Task: estimate the r2SCAN+rVV10 with HSE06 band edges result for BiOI(001) [P4/nmm] on top of InGaN2(100) [Pmc21] [wurtzite (11-20)].
Answer: ΔE_v (film relative to the substrate) -2.03 eV and ΔE_c (film relative to the substrate) -1.61 eV

Q: What does r2SCAN+rVV10 with HSE06 band edges give for Ga2O3(0001) [R-3c] on top of ZrO2(001) [P42/nmc], fit 2?
A: The ΔE_v (film relative to the substrate) is 0.908 eV and the ΔE_c (film relative to the substrate) is -0.150 eV.
In experiments on the interface of ZrO2 with Ga2O3, the valence band offset is 0.3 eV (ZrO2's edge is the higher, single crystal, ZrO2 by ALD, XPS Kraut method). In experiments on the interface of ZrO2 with Ga2O3 (β), the conduction band offset is 1.2 eV (in size, (-201) face, ZrO2 by ALD).

Task: estimate the r2SCAN+rVV10 with HSE06 band edges result for Pnnm FeP2(001) on P63/mmc MoSe2(0001).
Answer: ΔE_v (film relative to the substrate) -0.156 eV and ΔE_c (film relative to the substrate) 0.0573 eV

Task: estimate the r2SCAN+rVV10 with HSE06 band edges result for BaTiO3(100) [Amm2] on top of CaF2(111) [Fm-3m], fit 3.
Answer: ΔE_v (film relative to the substrate) 2.74 eV and ΔE_c (film relative to the substrate) -3.24 eV

Task: estimate the r2SCAN+rVV10 with HSE06 band edges result for ZnO(10-10) [P63mc] on top of CaCrO4(110) [I41/amd].
Answer: ΔE_v (film relative to the substrate) 1.48 eV and ΔE_c (film relative to the substrate) 0.439 eV

Q: What does r2SCAN+rVV10 with HSE06 band edges give for P63mc InN(10-10) on P63/mmc BN(0001)?
A: The ΔE_v (film relative to the substrate) is 0.997 eV and the ΔE_c (film relative to the substrate) is -3.84 eV.

Task: estimate the r2SCAN+rVV10 with HSE06 band edges result for Cu2ZnGeS4(001) [I-42m] on top of Mg3P2(100) [Ia-3].
Answer: ΔE_v (film relative to the substrate) 0.405 eV and ΔE_c (film relative to the substrate) -0.165 eV

Q: What does r2SCAN+rVV10 with HSE06 band edges give for BaSrTi2O6(100) [I4mm] [perovskite (110)] on top of CdZnTe2(100) [P-4m2] [zincblende (110)]?
A: The ΔE_v (film relative to the substrate) is -2.67 eV and the ΔE_c (film relative to the substrate) is -0.892 eV.

Task: estimate the r2SCAN+rVV10 with HSE06 band edges result for Pm-3m KZnF3(110) on R-3m RbLuS2(10-14).
Answer: ΔE_v (film relative to the substrate) -4.21 eV and ΔE_c (film relative to the substrate) -1.07 eV

Q: What does r2SCAN+rVV10 with HSE06 band edges give for ThOTe(001) [P4/nmm] on top of NaBr(100) [Fm-3m]?
A: The ΔE_v (film relative to the substrate) is 1.71 eV and the ΔE_c (film relative to the substrate) is -3.08 eV.

Task: estimate the r2SCAN+rVV10 with HSE06 band edges result for La2O2Te(103) [I4/mmm] on top of LaOF(100) [P4/nmm], fit 2.
Answer: ΔE_v (film relative to the substrate) 2.75 eV and ΔE_c (film relative to the substrate) -1.02 eV

Q: What does r2SCAN+rVV10 with HSE06 band edges give for I4/mmm K2HgO2(001) on F-43m ZnSe(110)?
A: The ΔE_v (film relative to the substrate) is 1.83 eV and the ΔE_c (film relative to the substrate) is 2.77 eV.

Task: estimate the r2SCAN+rVV10 with HSE06 band edges result for Sr2NBr(0001) [R-3m] on top of CaS(100) [Fm-3m].
Answer: ΔE_v (film relative to the substrate) -0.513 eV and ΔE_c (film relative to the substrate) -1.03 eV

Task: estimate the r2SCAN+rVV10 with HSE06 band edges result for Fm-3m K2Te(111) on R-3c Al2O3(0001).
Answer: ΔE_v (film relative to the substrate) 2.74 eV and ΔE_c (film relative to the substrate) -2.68 eV

Q: What does r2SCAN+rVV10 with HSE06 band edges give for Ba3V2O8(01-12) [R-3m] on top of SnO2(100) [P42/mnm]?
A: The ΔE_v (film relative to the substrate) is 0.940 eV and the ΔE_c (film relative to the substrate) is 3.43 eV.

Task: estimate the r2SCAN+rVV10 with HSE06 band edges result for PbS(110) [Fm-3m] on top of PrScO3(001) [Pnma] (remark: 4f levels left out).
Answer: ΔE_v (film relative to the substrate) 2.02 eV and ΔE_c (film relative to the substrate) -3.60 eV